Calculated properties

Formula, Symmetry, System, Method, Result
Nb (niobium), #229, "vacancy-mediated Cd diffusion, substituting for Nb, as a complex with a vacant Nb site", r²SCAN, Bader atomic charge of cadmium in the transition-state configuration -0.70 e; μ(Cd) at the transition state 0 μB; relaxation volume ΔV_rel at the transition state -6.1 Å³; minimum Cd-Nb distance at the transition state 2.90 Å
Nb₂N (diniobium nitride), #162, migration of the Cd interstitial, r²SCAN, Bader atomic charge of cadmium in the transition-state configuration -0.45 e; μ(Cd) at the transition state 0 μB; relaxation volume ΔV_rel at the transition state 20.0 Å³; minimum Cd-Nb distance at the transition state 2.37 Å; minimum Cd-N distance at the transition state 2.74 Å